* Nb3Mo3CN5 in No. 156, neutral N monovacancy (site 5 of 5), periodic cell with 48 atoms: DFT-r2SCAN near-Fermi-level density of states (DOS, window half-width ≈ 0.4 eV) 0.495 states/eV per atom
* InCoF6 in No. 148, Pb at the In position, site fraction 1/4: r²SCAN+SOC (remark: doubtful: the run may have ended in a false, metastable or unconverged electronic or spin state) near-Fermi-level density of states (DOS, window half-width ≈ 0.4 eV) 0.235 states/eV per atom
* Ta2TiSiC4 in No. 156, (11-20) face, 4.9-Å-thick slab: r²SCAN+SOC (remark: doubtful: it includes the strain energy of another functional's geometry) surface formation energy 2.04 J/m2
* Mg2CdHg5S8 in I-42m: LAK conduction-band effective mass 0.14 m_e